Formula, System, Method, Remark, QTAIM charge of the Al atom [e], net Bader charge of all ligands [e], Outward relaxation of the Al atom [angstrom], Bond length from the Al atom to its nearest bonded surface atom [angstrom], Number of remaining Al–surface bonds
defective α-AlF3(01-12) surface with one AlF3 added as an ad-unit, "added Al atom (originally bonded to 5 F) carrying 1 PMe3, cell area 1.92 nm²", r²SCAN+rVV10, a state may be metastable, 2.58, 0.14, 0.37, 1.82, 3
"(0001) surface of fluorinated α-Al2O3, 15.3 F atoms/nm²", "top Al atom (originally bonded to 3 O and 3 F) carrying 1 en (en = ethylenediamine), cell area 1.37 nm²", r²SCAN+rVV10, -, 2.60, 0.12, 1.58, 1.70, 3